formula & system & theory & remark & core-level Ni 2p3/2 binding-energy shift (relative to the substrate's own line) [eV] \\
\hline
pristine (010) facet of Pnma NiSi (smallest lattice constant b) & surface Ni atom (bonded to 4 Si, and to Br of the adsorbate; 0.2 Å above the adsorbate-free surface's top heavy atom) beside reacted SiBr4 (split into Br3Si (on Ni and Si) and Br (on Si)), coverage 0.89 per nm² & RPBE ΔSCF on r2SCAN+rVV10 geometries & its lab check passed, but had no case like this; the thin slab distorts; the surface is metastable, as it has a lower form; other products may be lower & -0.83 \\